{"compound": "RuAl", "space_group": "Pm-3m, #221", "system": "step along [010] on the Al-terminated (100) surface, stepped (501) surface, 14.9 Å terraces separated by unreconstructed monolayer-high steps, edge termination favored by PBEsol at the middle of the chemical potential range, least coordinated site Al with 6 neighbors, 0.5 Al atoms per period above the bulk-plus-terrace count", "method": "DFT-PBEsol", "remark": "such dipoles came out smaller than the few measured ones", "dipole moment per step-edge period μ_step (positive for a work function decrease) [D]": -0.464}
{"compound": "CoSi2", "system": "open step along [11-2] on the (111) surface, fluorite structure, unreconstructed, terrace ending in a whole Si-Co-Si layer, one layer high, from the vicinal (132) surface with terraces 7.5 Å wide, lowest-energy edge termination in PBEsol at midway chemical potentials, whose least coordinated atom is Si with 5 neighbours, with 1 more Si atom per period than the crystal and its terraces would have", "method": "r2SCAN+rVV10 on rescaled PBEsol geometries", "remark": "such dipoles came out smaller than the few measured ones", "dipole moment per step-edge period μ_step (positive for a work function decrease) [D]": 0.336}
{"compound": "NiSi₂", "system": "A-type step on the (111) surface, CaF₂ structure, non-reconstructed, from vicinal (112) with monolayer steps separated by 8.8 Å terraces, complete Si–Ni–Si sandwich on top, step-edge termination with the third lowest PBEsol energy midway between the Si-rich and Ni-rich limits, fewest neighbors on Ni (4), 1 fewer Si per edge repeat than bulk and terraces account for", "method": "RPBE on rescaled PBEsol geometries", "remark": "rough, as it depends on the slab's thickness; such dipoles came out smaller than the few measured ones", "dipole moment per step-edge period μ_step (positive for a work function decrease) [D]": 0.133}
{"compound": "Ru", "space_group": "P63/mmc", "system": "close-packed steps (A and B in turn) on the (0001) surface, unreconstructed, one layer high, from the vicinal (01-14) surface with terraces 4.7 Å wide, mean of two alternating steps", "method": "LDA on rescaled PBEsol geometries", "remark": "such dipoles came out smaller than the few measured ones", "dipole moment per step-edge period μ_step (positive for a work function decrease) [D]": 0.182}
{"compound": "Al", "space_group": "Fm-3m, #225", "system": "B-steps, running along a close-packed direction with triangular microfacets, on the (111) surface, vicinal model: unreconstructed (553), single-height steps, terrace width = 10.7 Å", "method": "RPBE on rescaled PBEsol geometries", "remark": "such dipoles came out smaller than the few measured ones", "dipole moment per step-edge period μ_step (positive for a work function decrease) [D]": -0.012}
{"compound": "MoSi₂", "system": "[1-11] step on the (110) surface, C11b structure, unreconstructed, one layer high, from the vicinal (2 1 -1) surface with terraces 5.9 Å wide, lowest-energy edge termination in PBEsol at midway chemical potentials, whose least coordinated atom is Si with 5 neighbours, stoichiometric", "method": "LDA on rescaled PBEsol geometries", "remark": "such dipoles came out smaller than the few measured ones", "dipole moment per step-edge period μ_step (positive for a work function decrease) [D]": -0.194}
{"compound": "WSi2", "system": "step along [3-31] on the (110) surface, C11b structure, unreconstructed, one layer high, from the vicinal (4 3 -3) surface with terraces 7.9 Å wide", "method": "r2SCAN+rVV10 on rescaled PBEsol geometries", "remark": "such dipoles came out smaller than the few measured ones", "dipole moment per step-edge period μ_step (positive for a work function decrease) [D]": -0.026}
{"compound": "Cu", "space_group": "Fm-3m, #225", "system": "[1-12] step on the (110) surface, vicinal model: unreconstructed (11 9 -1), single-height steps, terrace width = 10.3 Å", "method": "RPBE on rescaled PBEsol geometries", "remark": "rough, as it depends on the slab's thickness; such dipoles came out smaller than the few measured ones", "dipole moment per step-edge period μ_step (positive for a work function decrease) [D]": 0.008}